Calculated properties

Q: What does r2SCAN on HSE06 geometries give for the (Be<sub>Si</sub> + O<sub>i</sub>) complex in 4H-CSi (4H polytype, charge -1, spin 1/2, on the quasi-cubic site of Si, about Cs symmetry, nucleus: C with 4 Si at 1.86 to 1.90 Å, 2.83 Å from the atom with the most spin, mean of 2 alike)?
A: The atomic spin population (Voronoi partitioning) is 0.028 electrons.

Task: estimate the HSE06 result for the (Mg<sub>Hf</sub> + Zr<sub>Hf</sub>) complex in monoclinic HfO<sub>2</sub> (charge -1, spin 1/2, about C1 symmetry, nucleus: Hf with 7 O at 2.03 to 2.21 Å, 2.16 Å from the atom with the most spin) (remark: this charge is never the stable one).
Answer: atomic spin population (Voronoi partitioning) -0.012 electrons, atomic s spin population ρ<sub>s</sub> (PAW sphere) -0.001 electrons, p-orbital spin population in the atom's PAW sphere -0.001 electrons and atomic d spin population ρ<sub>d</sub> (PAW sphere) -0.012 electrons

Task: estimate the PBEsol on HSE06 geometries result for Tc on Si's site in beta-Si3N4 (P63/m) (charge -2, spin 1/2, about C1 symmetry, nucleus: Tc with 5 N at 1.96 to 2.45 Å, part of the defect and with the most spin).
Answer: atomic spin population (Voronoi partitioning) 0.655 electrons

Q: What does PBEsol on HSE06 geometries give for a Sn<sub>Mg</sub> center in MgO (charge +1, spin 1/2, about Oh symmetry, nucleus: Sn with 6 O at 2.18 Å, part of the defect and with the most spin) (remark: this charge is never the stable one)?
A: The atomic spin population (Voronoi partitioning) is 0.288 electrons.

Q: What does r2SCAN on HSE06 geometries give for the (P<sub>Si</sub> + P<sub>Si</sub>) complex in N<sub>2</sub>OSi<sub>2</sub> (No. 36) (charge +1, spin 1/2, about C1 symmetry, nucleus: Si with 1 O at 1.61 Å and 3 N at 1.71 to 1.75 Å, 3.01 Å from the atom with the most spin) (remark: this charge is never the stable one)?
A: The atomic spin population (Voronoi partitioning) is 0.009 electrons.

Q: What does DD-PBE0 on HSE06 geometries give for the (N<sub>As</sub> + Se<sub>As</sub>) complex in AsGa (charge 0, spin 1/2, about Cs symmetry, nucleus: Ga with 1 N at 2.06 Å and 3 As at 2.50 to 2.52 Å, 3.36 Å from the atom with the most spin, mean of 2 alike) (remark: this charge is never the stable one; the cell is far too small for this state)?
A: The atomic spin population (Voronoi partitioning) is 0.048 electrons.

Task: estimate the r2SCAN on HSE06 geometries result for F on O's site next to F on O's site in HfZrO4 (Pc) (polar orthorhombic phase, Hf and Zr in alternate (001) planes, charge +1, spin 1/2, on the O site with 1 Hf and 2 Zr at a mean 2.11 Å and the O site with 2 Hf and 1 Zr at a mean 2.11 Å, about C1 symmetry, nucleus: Hf with 7 O at 2.06 to 2.32 Å, 3.27 Å from the atom with the most spin) (remark: this charge is never the stable one).
Answer: atomic spin population (Voronoi partitioning) 0.066 electrons

Q: What does HSE06 give for a Ti<sub>i</sub> center in Ge (at the measured lattice, charge +2, spin 1, about C3v symmetry, nucleus: Ge with 4 Ge at 2.44 to 2.52 Å and 1 Ti at 2.92 Å, 2.92 Å from the atom with the most spin, mean of 3 alike)?
A: The atomic spin population (Voronoi partitioning) is 0.070 electrons, the atomic s spin population ρ<sub>s</sub> (PAW sphere) is 0.002 electrons, the p-orbital spin population in the atom's PAW sphere is 0.033 electrons and the atomic d spin population ρ<sub>d</sub> (PAW sphere) is -0.001 electrons.